Simulation summary

Task: estimate the DFT (r2SCAN) result for a neutral S-on-Se antisite (next to 1 Pt and 2 Sn) in a sheet of SnPtS2Se2 (36-atom cell) (remark: doubtful).
Answer: electron affinity 4.63 eV

Task: estimate the DFT (r2SCAN) result for MgCo6P4 (space group P-6m2).
Answer: density of states within about 0.4 eV of the Fermi level 0.542 states/eV per atom

Q: What does DFT (LDA) give for the tetragonal Ti2MoNi (110) surface (space group #123) (8.7 Å film) (remark: doubtful: it includes the strain energy of another functional's geometry)?
A: The surface energy is 2.42 J/m².

Task: estimate the hybrid DFT (HSE06) result for the tetragonal Pd3NiCu2 (110) surface (space group #123) (6.2 Å film).
Answer: work function 4.72 eV

Task: estimate the DFT-PBEsol result for tetragonal LaY3AgAu (space group #139).
Answer: transverse speed of sound in a polycrystal 1.901 km/s and elastic Debye temperature 212.7 K

Task: estimate the hybrid DFT (HSE06) result for the hexagonal Pt5Al (10-10) surface (space group #189) (12.4 Å film).
Answer: density of states within about 0.2 eV of the Fermi level 0.594 states/eV per atom

Q: What does r2SCAN+rVV10 give for Co substituting for Ir in monoclinic La2Ir2Ni (space group #12) (1 in 12)?
A: The density of states within about 0.4 eV of the Fermi level is 0.629 states/eV per atom.

Task: estimate the DFT-PBEsol result for the (010) face of monoclinic distrontium silicate (Sr2SiO4) (space group #11) (14.2 Å film).
Answer: ionization potential 5.66 eV

Task: estimate the hybrid DFT (HSE06) result for Ti3RhCo5Ir3 (space group P2/m).
Answer: density of states within about 0.4 eV of the Fermi level 0.525 states/eV per atom

Task: estimate the DFT-PBEsol result for vanadium substituting for Cr in rhombohedral CrRu2Sn (space group #166) (1 in 8) (remark: doubtful: the average over energy may be far from the value at the Fermi level itself, and can even change the other way).
Answer: density of states within about 0.4 eV of the Fermi level 0.729 states/eV per atom

Task: estimate the DFT (r2SCAN) result for the (010) surface of Ag2GeS2Te (space group Imm2) (5.9 Å film).
Answer: ionization potential 5.17 eV

Task: estimate the DFT (r2SCAN) result for In substituting for Ti in MgTiF6 (space group P-31c) (1 in 6).
Answer: calculated widest gap near the Fermi level 4.983 eV and calculated gap between filled and empty levels 0.000 eV

Q: What does DFT (r2SCAN) give for the (001) face of tetragonal dirubidium tetrachlorochromate (Rb2CrCl4) (space group #139) (7.9 Å film)?
A: The work function is 2.65 eV.

Task: estimate the DFT-PBEsol result for the tetragonal In4GaAs5 (100) surface (space group #82) (9.5 Å film).
Answer: ionization potential 4.71 eV

Q: What does PBEsol+D3(BJ) give for the monoclinic CdGa2GeO6 (001) surface (space group #15) (10.5 Å film)?
A: The ionization potential is 6.95 eV.

Q: What does hybrid DFT (HSE06) give for the neutral O vacancy (site 4 of 4) in monoclinic sodium manganate(VII) (NaMnO4) (space group #14) (24-atom cell, from the pure elements)?
A: The defect formation energy is 0.01 eV.

Task: estimate the vdW-DF3-opt1 result for cubic dizirconium carbide (remark: doubtful: it includes the strain energy of another functional's geometry).
Answer: energy of formation -0.72 eV per atom

Task: estimate the hybrid DFT (HSE06) result for monoclinic BaSrAgB2S6 (space group #8) (remark: doubtful: it includes the strain energy of another functional's geometry).
Answer: energy of formation -1.06 eV per atom

Q: What does DFT (r2SCAN) give for neutral H in an interstitial position in orthorhombic Mg14GaSn (space group #38) (32-atom cell)?
A: The density of states within about 0.4 eV of the Fermi level is 0.357 states/eV per atom.

Task: estimate the rMS-RPBEl result for hexagonal Sc3Zn4Sn2 (space group #189).
Answer: energy of formation -0.47 eV per atom

Q: What does MACE-MPA-0 (machine-learned potential) give for Pb substituting for Si in monoclinic BaAu3Si (space group #11) (1 in 6)?
A: The substitution energy is 0.95 eV.

Q: What does DFT (LDA) give for the orthorhombic V3CrMn (001) surface (space group #63) (8.1 Å film)?
A: The work function is 4.61 eV.

Q: What does MACE-MPA-0+D3(BJ) (machine-learned potential) give for the orthorhombic In3Al2P3As2 (100) surface (space group #44) (8.2 Å film)?
A: The surface energy is 0.79 J/m².

Q: What does B3PW91 give for Ge substituting for N in Na5MoNO4 (space group Cmcm) (1 in 4) (remark: doubtful: the run may have ended in a false, metastable or unconverged electronic or spin state)?
A: The calculated widest gap near the Fermi level is 1.152 eV and the calculated gap between filled and empty levels is 0.000 eV.

Q: What does DFT-PBEsol give for a neutral Nb-on-Ti antisite (site 1 of 3) in orthorhombic NbTi3O8 (space group #25) (24-atom cell)?
A: The density of states within about 0.4 eV of the Fermi level is 0.532 states/eV per atom.

Task: estimate the DFT-PBEsol result for the (001) surface of Ti4GaS8 (space group F-43m) (14.8 Å film).
Answer: density of states within about 0.2 eV of the Fermi level 0.638 states/eV per atom

Q: What does DFT (r2SCAN) give for a neutral Ta-on-Ga antisite in cubic TaRuCoGa (space group #216) (32-atom cell)?
A: The density of states within about 0.4 eV of the Fermi level is 0.340 states/eV per atom, the spin polarisation near the Fermi level is 94.98 %, the net spin moment of the cell is 10 μB and the largest spin moment on one atom is 1.354 μB.

Q: What does r2SCAN+SOC give for the neutral S vacancy (next to 2 Ti and 1 W) in orthorhombic Ti2WMoS8 (space group #25) (24-atom cell, from the pure elements) (remark: doubtful: it includes the strain energy of another functional's geometry)?
A: The defect formation energy is 1.84 eV.

Task: estimate the DFT (r2SCAN) result for monoclinic Fe2CoPt3 (space group #10).
Answer: net moment 1.62 μB per atom

Q: What does hybrid DFT (HSE06) give for the tetragonal Sc3Mo4 (100) surface (space group #139) (4.8 Å film)?
A: The calculated band gap is 0.00 eV.

Task: estimate the DFT (r2SCAN) result for a slab cut parallel to the (010) plane of Y2NiGe (about 8 Å thick (on the ordered crystal's own axes), with Fe for the outermost Ni).
Answer: net moment 0.22 μB per atom

Q: What does rMS-RPBEl give for the tetragonal Sc5Al3 (100) surface (space group #139) (10.9 Å film) (remark: doubtful: it includes the strain energy of another functional's geometry)?
A: The surface energy is 1.20 J/m².